formula & space group & functional & distance to the next valence band [eV] \\
\hline
Ba3OSe2 & C2/c, no. 15 & r2SCAN+rVV10 & 0.00 \\